First-principles data

Hf4FeGa intermetallic [P4/mcc] by GGA-PBEsol -> min. optical phonon freq. at Γ (imag. as negative) 68.43 cm⁻¹
BaCa2Cu2Al2 intermetallic [R-3m] by MACE-MPA-0 (machine-learned potential) (remark: doubtful: it relaxed to a cell whose proportions differ from the given one's by over 8%) -> min. optical phonon freq. at Γ (imag. as negative) 61.60 cm⁻¹
copper zinc oxide CuZnO2 [I41/amd] by SevenNet-l3i5 (machine-learned potential) -> min. optical phonon freq. at Γ (imag. as negative) 119.4 cm⁻¹
magnesium cadmium zinc oxide MgCdZn5O7 [R3m] by MACE-MPA-0 (machine-learned potential) -> min. optical phonon freq. at Γ (imag. as negative) 35.36 cm⁻¹
CS2 [P42/mnm] by HSE06+D3 -> min. optical phonon freq. at Γ (imag. as negative) 37.08 cm⁻¹
Nb2Fe3Co intermetallic [P63/mmc] by MACE-MPA-0 (machine-learned potential) -> min. optical phonon freq. at Γ (imag. as negative) 77.62 cm⁻¹
Ti2AuAg intermetallic [Pmm2] by EAM (force field) -> min. optical phonon freq. at Γ (imag. as negative) 56.60 cm⁻¹
C6H4BClF3PO2 [C2/c] by rVV10 -> min. optical phonon freq. at Γ (imag. as negative) 11.61 cm⁻¹
Sn7Ge5 [Cm] by GFN1-xTB (tight binding) (remark: doubtful: it relaxed to a cell whose proportions differ from the given one's by over 8%) -> min. optical phonon freq. at Γ (imag. as negative) -115.5 cm⁻¹
Pt5NiGe3 [Amm2] by SevenNet-l3i5 (machine-learned potential) -> min. optical phonon freq. at Γ (imag. as negative) 43.38 cm⁻¹
yttrium bismuth oxide YBiO4 [I41/amd] by MACE-MPA-0 (machine-learned potential) -> min. optical phonon freq. at Γ (imag. as negative) 10.40 cm⁻¹
COTe [R3m], at 0.5 GPa by HSE06+D3 -> min. optical phonon freq. at Γ (imag. as negative) 81.55 cm⁻¹
barium platinum silicide BaPtSi3 [I4mm] by HSE -> min. optical phonon freq. at Γ (imag. as negative) 119.9 cm⁻¹
YAu2Al2 intermetallic [I4/mmm] by GGA-PBEsol -> min. optical phonon freq. at Γ (imag. as negative) 70.34 cm⁻¹
copper mercury tin telluride Cu2HgSnTe4 [I-4] by PET-MAD-S 1.6 (machine-learned potential) -> min. optical phonon freq. at Γ (imag. as negative) 38.61 cm⁻¹
Ca2CrO3Br [P4/nmm] by rVV10 (remark: not the ground state) -> min. optical phonon freq. at Γ (imag. as negative) -33.95 cm⁻¹
Si13C [I-4m2] by PET-OMat-S (machine-learned potential) -> min. optical phonon freq. at Γ (imag. as negative) 90.15 cm⁻¹
SnSi3O8 [C2], +3% biaxial strain in the (001) plane by GGA-PBEsol (remark: doubtful: the cell's symmetry or starting geometry may have kept it from a lower structure) -> min. optical phonon freq. at Γ (imag. as negative) 54.50 cm⁻¹
Gd2S2Te [P-3m1] by r²SCAN -> min. optical phonon freq. at Γ (imag. as negative) 72.78 cm⁻¹
Si [C2/m], +2.4% biaxial strain in the (010) plane by GGA-PBEsol -> min. optical phonon freq. at Γ (imag. as negative) 82.88 cm⁻¹
titanium tin sulfide TiSnS4 [I-4] by GGA-PBEsol -> min. optical phonon freq. at Γ (imag. as negative) 72.92 cm⁻¹
rubidium lead hafnium selenide Rb2PbHfSe4 [P2/m] by PET-OMat-S (machine-learned potential) -> min. optical phonon freq. at Γ (imag. as negative) 15.19 cm⁻¹
ordered Sc0.5Ga0.5N [P3m1], at 3 GPa by GGA-PBEsol -> min. optical phonon freq. at Γ (imag. as negative) 146.2 cm⁻¹, relative permittivity ε_r (electronic contribution, averaged over directions) 6.565, long-wavelength refractive index n_∞ averaged over polarisation directions 2.562, refractive index difference n_e − n_o -0.034
Cs2KHS2O8 [C2/m] by r2SCAN+D3(BJ)-ATM -> min. optical phonon freq. at Γ (imag. as negative) -544.8 cm⁻¹, relative permittivity ε_r (electronic contribution, averaged over directions) 2.382, long-wavelength refractive index n_∞ averaged over polarisation directions 1.543
Ti4CrCN4 [I4mm] by SevenNet-l3i5 (machine-learned potential) -> min. optical phonon freq. at Γ (imag. as negative) 106.9 cm⁻¹
C18H10O2 [P21/c] by r2SCAN+D3(BJ) -> min. optical phonon freq. at Γ (imag. as negative) 23.22 cm⁻¹
C7H10O5 [P21] by rVV10 -> min. optical phonon freq. at Γ (imag. as negative) 49.27 cm⁻¹
IrMo4Al5 [P4/mmm] by HSE -> min. optical phonon freq. at Γ (imag. as negative) 34.06 cm⁻¹
VNi2Al intermetallic [P4/mmm], +1% biaxial strain in the (001) plane by GGA-PBEsol -> min. optical phonon freq. at Γ (imag. as negative) 169.3 cm⁻¹
NaCu3ZrSe2S2 [Cmm2] by GGA-PBEsol -> min. optical phonon freq. at Γ (imag. as negative) 64.75 cm⁻¹, strong-absorption edge at α = 10 × 10⁴ cm⁻¹ 2.509 eV, reflectivity at 589 nm 27.34 %, refractive index at 589 nm 3.187, 589 nm extinction coefficient 0.116, refractive index at 193 nm 2.190
AuPbBi intermetallic [Fddd] by MACE-MPA-0 (machine-learned potential) -> min. optical phonon freq. at Γ (imag. as negative) 20.08 cm⁻¹
barium lead chloride BaPbCl [R-3m] by SevenNet-0+D3(BJ) (machine-learned potential) -> min. optical phonon freq. at Γ (imag. as negative) 43.83 cm⁻¹